First-principles data

hybrid DFT (HSE06) gives monoclinic Ga<sub>2</sub>CdCaBaGeO<sub>8</sub> in Pc a computed minimum direct band gap of 4.25 eV.
DFT (r2SCAN) predicts that AgPaO3 in Pnma has a ρ<sub>calc</sub> of 8.74 g/cm³, an energy relative to competing phases of 21 meV/atom and a cohesive energy of 6.27 eV atom⁻¹.
HSEsol gives orthorhombic HfCaO<sub>3</sub> in Pnma a mean atomic volume of 12 Å³ per atom.
DFT (r2SCAN) gives triclinic Sc<sub>17</sub>KSe<sub>25</sub> in P1 a mean atomic volume of 24 Å³ per atom.
HSE06+D3 predicts that zincblende CdSe has a ΔH<sub>f</sub> of -0.7 eV atom⁻¹. Experiment gives CdSe (P63mc) a formation enthalpy of -144.8 kJ/mol, or -0.7504 eV/atom.
DFT (r2SCAN) gives monoclinic TaPa<sub>2</sub>LiO<sub>8</sub> in P2 a ΔH<sub>f</sub> of -3.4 eV atom⁻¹.
DFT (r2SCAN) predicts that MgHf(BO3)2 in R-3 has a compression modulus of 152 GPa.
DFT (r2SCAN) gives monoclinic Hf<sub>6</sub>C<sub>2</sub>N<sub>5</sub>(0 0 1) in C2/m a specific surface energy of 0.4 J/m^2.
DFT (r2SCAN) predicts that hexagonal Pt<sub>6</sub>Nb<sub>4</sub>Ti<sub>5</sub>B<sub>18</sub> in P-6m2 has a compression modulus of 253 GPa.
DFT (r2SCAN) predicts that Sc4Sb2N3 in P-3m1 has a ΔH<sub>f</sub> of -1.6 eV atom⁻¹.
HSEsol predicts that triclinic CrSc<sub>16</sub>Sr<sub>7</sub>Se<sub>32</sub> in P-1 (remark: the magnetic order is undecided) has a maximum on-site magnetic moment of 3.69 μ_B and a spontaneous magnetization of 0.03 T.
r2SCAN+rVV10 predicts that hexagonal SnTe(11-26) in P6<sub>3</sub>/mmc has a specific surface energy of 0.3 J/m^2.
DFT (r2SCAN) gives hexagonal ReAuN<sub>2</sub> in P6<sub>3</sub>/mmc a ΔH<sub>f</sub> of 0.0 eV atom⁻¹.
r2SCAN+U, at the ground state's structure gives orthorhombic Sr<sub>2</sub>BN<sub>2</sub>Cl in Pnma an estimated energy of the trivalent cerium 5d state below the bottom of the conduction band of 0.55 eV.
DFT (r2SCAN) predicts that cubic Sc<sub>7</sub>C<sub>2</sub>O<sub>6</sub> in Fm-3m has an elastic shear modulus of 130 GPa and an E-modulus of 310 GPa.
r2SCANh predicts that monoclinic NbTaZr<sub>22</sub>O<sub>24</sub>N<sub>16</sub> in Pm has a computed E<sub>g</sub> (with SOC) of 1.24 eV, a ρ<sub>calc</sub> of 5.31 g/cm³ and an energy relative to competing phases of 56 meV/atom.